DFT results

Compound, Space group, Case, experiment, Functional, Remark, Result
rhombohedral BaLaTe2, "R-3m, #166", "(11-20) slab, 11.6 Å film", -, r2SCAN, -, surface energy per unit area 0.64 J m⁻²
tetragonal Li2O, "P4_2/mnm, #136", "(001) slab, 4.6 Å film", -, mTASK, -, ionization energy 4.51 eV
monoclinic Sn5S6, "C2/m, #12", "(010) slab, 11.2 Å film", -, r2SCAN, -, surface energy per unit area 0.41 J m⁻²
monoclinic LiBeN, "P2_1/c, #14", "(001) slab, 9.4 Å film", -, N12, -, ionization energy 4.82 eV
tetragonal Tl6SI4, "P4/mnc, #128", "In substitutional on Tl (In_Tl) (site 1 of 2), 1 in 24", -, HSE06, -, substitution energy 0.32 eV
Co2FeAl, Fm-3m, "Cu substituting for Fe, 12.5% Cu", -, HSE06, -, density of states within about 0.4 eV of the Fermi energy 0.231 states/eV per atom; electron spin polarization in an energy window around E_F 12.17 %; total magnetic moment per cell 39 Bohr magnetons; highest spin moment of any atom 3.171 Bohr magnetons
AgCuSnTe3, P21/m, -, -, r2SCAN, -, a-axis length 8.367 Å; b 4.319 Å; lattice parameter c 8.848 Å
NaSr2Ta3O9, P-3m1, "neutral Ta vacancy (site 2 of 2), 30-atom cell, from the pure elements", -, SevenNet-0 (machine-learned potential), -, formation energy 4.05 eV
monoclinic Ca2Pt2In, "C2/c, #15", "(100) slab, 4.8 Å film", -, r2SCAN, -, density of states within about 0.2 eV of the Fermi energy 0.507 states/eV per atom
Pd2In3, P4/mbm, "(100) surface, 7.3 Å film", -, HSE06, doubtful: it includes the strain energy of another functional's geometry, surface energy per unit area 0.96 J m⁻²
PbGeSi3, Imm2, -, -, r2SCAN, -, volume 24.0 Å^3/atom
hexagonal PdGaO2, "P6_3/mmc, #194", -, -, r2SCAN, -, a-axis length 2.936 Å; lattice parameter c 12.16 Å
rhombohedral RbLaSe2, "R-3m, #166", "(11-20) slab, 13.2 Å film", -, HSE06, -, calculated min. direct gap 2.831 eV
orthorhombic Zr5TiZn6, "Cmmm, #65", "neutral antisite Ti on the Zn sublattice (Ti_Zn) (next to 1 Ti, 6 Zn and 7 Zr), 36-atom cell, from the pure elements", -, PBEsol, -, formation energy 1.13 eV
Cs2SrZn2S4, C2/m, -, -, WC, doubtful: it includes the strain energy of another functional's geometry, formation energy from the elements -1.39 eV atom⁻¹
Rh2PtAl4, C2/m, -, -, PBEsol+DMFT, -, maximum dynamically screened moment of a d shell in the paramagnetic state 0.000 Bohr magnetons; largest equal-time local magnetic moment of any d shell 1.090 Bohr magnetons; mass enhancement m*/m 1.029
Cr3N, P312, "neutral Cr-on-N antisite, 24-atom cell", -, PBEsol, -, density of states within about 0.4 eV of the Fermi energy 0.968 states/eV per atom
Sc4PdIn3, -, "(110)-oriented slab, about 9 Å thick (on the ordered crystal's own axes), with Al for the outermost In", -, HSE12s, -, calculated band gap E_g 0.00 eV
spinel Mg2GeO4, -, "Bi substitutional on Ge (Bi_Ge), 1 in 8", -, r2SCAN, -, substitution energy 3.52 eV
cubic RhPdNiAl, "F-43m, #216", -, -, PBEsol, -, calculated band gap E_g 0.00 eV
Sr2SCl2, C2/m, -, -, DD-PBE0, -, calculated band gap E_g 6.13 eV
trigonal Y2CuAl3, "P3m1, #156", "(11-20) slab, 4.4 Å film", -, r2SCAN, -, surface energy per unit area 1.38 J m⁻²
tetragonal Ni3Au4, "I4/mmm, #139", -, -, r2SCAN, -, density of states within about 0.4 eV of the Fermi energy 0.861 states/eV per atom; electron spin polarization in an energy window around E_F -3.66 %; highest spin moment of any atom 0.745 Bohr magnetons
InGa7P2As6, Cm, "Sb substituting for As (site 3 of 6), 1 in 12", -, optB86b-vdW, doubtful: it includes the strain energy of another functional's geometry, substitution energy 0.54 eV
zinc-blende InP, F-43m, "(110) surface, 14.5 Å film", "surface energy = 0.86 J/m² ((110) face, fracture surface energy)", mBEEF, doubtful: it includes the strain energy of another functional's geometry, surface energy per unit area 0.67 J m⁻²
orthorhombic BaAg5Zn2, "Immm, #71", "(100) slab, 10.4 Å film", -, BLYP, -, calculated band gap E_g 0.00 eV
monoclinic IrPTe, "P2_1/c, #14", "C substitutional on P (C_P), 1 in 8", -, PET-OMat-S (machine-learned potential), -, substitution energy 3.93 eV
orthorhombic Ca2VN3, "Cmc2_1, #36", "neutral vanadium self-interstitial, 36-atom cell, from the pure elements", -, MACE-MPA-0 (machine-learned potential), -, formation energy 2.44 eV
HfZr3Au2, P4mm, -, -, optB86b-vdW, -, density of states within about 0.2 eV of the Fermi energy 0.500 states/eV per atom
B11 TiAu, P4/nmm, "Re substituting for Au, 1 in 16", -, r2SCAN, -, a-axis length 3.346 Å; lattice parameter c 6.019 Å; mean dopant–neighbour distance over the 14 closest atoms 3.013 Å; volumetric strain based on volume per atom 0.095 %
TiVO4, P21/m, "Br substituting for O (site 4 of 4), 1 in 16", -, PBEsol+SOC, -, total magnetic moment per cell 4.999 Bohr magnetons; highest spin moment of any atom 1.390 Bohr magnetons; magnitude of the largest atomic orbital magnetic moment 0.020 Bohr magnetons
HfTiN2, P-3m1, "(10-10) surface, 6.2 Å film", -, PBEsol, -, WF 4.02 eV